We ran DFT-PBEsol on AgZn<sub>2</sub>ScSe<sub>4</sub> [Pm] and found that its formation enthalpy is -0.75 eV per atom. We ran PET-OMat-S (machine-learned potential) on TiTa<sub>2</sub>VC<sub>3</sub> [R3m] and found that its formation enthalpy is -0.64 eV per atom. When Pd4CuIn [C2/m] is calculated with DFT-r2SCAN, the electronic DOS in a window of about ±0.2 eV centered on the Fermi energy is 0.392 states/eV per atom. We ran DFT-r2SCAN on Pd<sub>2</sub>AuAgSn<sub>4</sub> [P-3m1] (+1.5% uniaxial strain along [0001]) and found that its electronic DOS in a window of about ±0.2 eV centered on the Fermi energy is 0.341 states/eV per atom and its uniaxial stress (tension positive) is 1.308 GPa. We ran rev-vdW-DF2 on NbMo<sub>3</sub>Se<sub>7</sub>Te [P3m1] and found that its formation enthalpy is -0.66 eV per atom. We ran DFT (LDA) on TiNb<sub>2</sub>Si<sub>2</sub> [P4/mbm] (-0.75% biaxial strain in the (001) plane) and found that its electronic DOS in a window of about ±0.2 eV centered on the Fermi energy is 0.287 states/eV per atom. We ran WC on MgCd<sub>3</sub>SeTe<sub>3</sub> [Amm2] and found that its harmonic average of the effective mass of holes over crystal directions is 0.222 mₑ. When Ba<sub>3</sub>SrCo<sub>2</sub>O<sub>9</sub> [P-3m1] is calculated with DFT-PBEsol, the formation enthalpy is -1.89 eV per atom. When Ba<sub>2</sub>CoB<sub>2</sub>O<sub>6</sub> [R-3m] (+2.4% biaxial strain in the (0001) plane) is calculated with DFT-PBEsol (remark: doubtful: the average over energy may be far from the value at the Fermi level itself, and can even change the other way), the electronic DOS in a window of about ±0.4 eV centered on the Fermi energy is 0.328 states/eV per atom. When ZnSnBi<sub>2</sub> [P4/mmm] is calculated with DFT-PBEsol (remark: doubtful: it relaxed to a cell whose proportions differ from the given one's by over 8%), the electronic DOS in a window of about ±0.2 eV centered on the Fermi energy is 0.556 states/eV per atom and the Fermi-surface average of v<sub>F</sub> is 9.024 10⁵ m/s. We ran PET-MAD-S 1.6 (machine-learned potential) on PbHgSe<sub>2</sub> [P3m1] and found that its lowest optical-branch frequency at the BZ center (negative for an imaginary mode) is 28.29 cm⁻¹. When HfMn2Sb2 [I4/mmm] is calculated with DFT-r2SCAN, the V/N is 20.2 Å3/atom.